First-principles data

Task: estimate the DFT-r2SCAN result for PtMg6 in Cmcm, no. 63.
Answer: B_0 56 GPa

Task: estimate the rev-vdW-DF2 result for TbOBr in R-3m, no. 166.
Answer: crystal density 6.67 g/cc and energy above the lowest-energy combination of other phases 283 meV/atom

Task: estimate the DFT-r2SCAN result for the (20-25) Ir3FeSm2 surface in R-3m, no. 166.
Answer: surface energy per unit area 1.85 J/m2

Q: What does DFT-HSE06 give for TaCa2Na3O6 in Fddd, no. 70?
A: The calculated band gap is 5.96 eV.

Task: estimate the DFT-r2SCAN result for Zr2AlN in P63/mmc.
Answer: modulus of rigidity 105 GPa and tensile modulus 255 GPa

Q: What does r2SCAN+rVV10 give for Zn7P10 in Fdd2?
A: The average volume per atom is 17.8 Å³/atom.

Q: What does DFT-HSE06 give for sulvanite-type VCu3Te4?
A: The HSE06 hole complexity factor is 2.0, the smallest principal hole effective mass (HSE06) is 0.47 m0, the HSE06 hole effective mass along the heaviest direction is 0.47 m0, the minimum vertical separation between the two highest valence bands near the VBM (HSE06) is 0.00 eV, the assured hole Fermi surface complexity factor (HSE06) is 2.0 and the assured valence-band density of states effective mass at the HSE06 level is 0.74 m0.

Task: estimate the DFT-r2SCAN result for the (001) TiZrGe surface in P4/nmm, no. 129.
Answer: surface energy per unit area 1.70 J/m2

Task: estimate the DFT-r2SCAN result for Al13Fe3 in R3c, no. 161.
Answer: √⟨v_F²⟩ 2.17 10⁵ m/s, plasma frequency along the a axis 1.67 eV, plasma frequency ω_p along b 1.67 eV and plasma frequency ω_p along c 2.40 eV

Q: What does DFT-r2SCAN give for Cu2LaGe2 in I4/mmm, no. 139?
A: The modulus of rigidity is 57 GPa and the tensile modulus is 145 GPa.

Task: estimate the DFT-HSE06 result for VO2 in C2.
Answer: calculated direct gap E_g^dir 2.23 eV, crystal density 4.03 g/cc and energy above the lowest-energy combination of other phases -35 meV/atom
Measurements on VO2 (P21/c) find a density of 4.65 g/cm³ (specific gravity).

Task: estimate the DFT-r2SCAN result for GaSnO4B in Pnma, no. 62.
Answer: crystal density 5.17 g/cc, energy above the lowest-energy combination of other phases -18 meV/atom and E_coh 5.47 eV atom⁻¹

Task: estimate the DFT-r2SCAN result for the (100) surface of SrPd2Tl2 in Pnma.
Answer: surface energy per unit area 0.68 J/m2

Task: estimate the r2SCAN+D4 result for the (010) ZrTe5 surface in Cmcm, no. 63.
Answer: work function 4.39 eV

Task: estimate the DFT-r2SCAN result for the (001) scheelite-type ZrGeO4 surface (remark: on (001), next to O and Zr).
Answer: ΔE‡_diss(H2*, r²SCAN) 0.94 eV, DFT-r2SCAN reaction barrier for H2 dissociation starting from the free molecule and clean surface 0.853 eV, adsorption energy ΔE_ads of H2 dissociated into neighboring fragments, calculated with r2SCAN 0.81 eV and r2SCAN TS energy for H2 dissociation relative to the gas-phase molecule and clean surface 0.85 eV

Task: estimate the r2SCAN+rVV10 result for InMg2CuSe4 in Cm, no. 8.
Answer: elongation of the equilibrium crystal habit 1.2, Wulff shape flatness 1.07 and sphericity of the equilibrium crystal shape 0.939

Task: estimate the G₀W₀@r2SCAN, with spin-orbit coupling where it matters, averaged at 300 K, over all directions result for zincblende GeSi in F-43m, no. 216 (start: r²SCAN, carriers: holes).
Answer: average effective mass of holes in one-shot GW 0.32 m0

Task: estimate the DFT-HSE06 result for BiCa4Br5 in C2/m, no. 12.
Answer: calculated direct gap E_g^dir 1.85 eV and calculated E_g^SOC 1.59 eV

Q: What does r2SCAN+rVV10 give for Nd5Te7 in C2/m, no. 12?
A: The crystal density is 6.46 g/cc, the energy above the lowest-energy combination of other phases is 35 meV/atom and the Fermi-level density of states is 0.18 per eV per atom.

Task: estimate the DFT-r2SCAN result for CoScGe in Pnma, no. 62.
Answer: average volume per atom 15.4 Å³/atom

Q: What does the study of a defect in HSE06 (with r2SCAN's lattice and size correction) give for a fluorine atom occupying an oxygen lattice site in W4Sr7O19 in C2/m, no. 12?
A: The ionisation energy of the defect's deepest level with respect to the nearer band edge (HSE06) is 0.35 eV and the HSE06 fluorine donor ionization energy is 0.35 eV.

Q: What does HSE06 (on a learned potential's structures, which DFT didn't relax again where its forces were small, with any size correction from that potential's own relaxations, and in HSE06's lattice) give for double perovskite TaAlCa2O6?
A: The HSE06 migration barrier of interstitial Cu along the lowest-energy path is 0.809 eV.

Q: What does DFT-r2SCAN give for Bi2SnSr2 in Immm, no. 71?
A: The modulus of rigidity is 21 GPa and the tensile modulus is 53 GPa.

Task: estimate the revTPSS result for CrTi4C5 in R-3m, no. 166.
Answer: formation enthalpy -0.76 eV atom⁻¹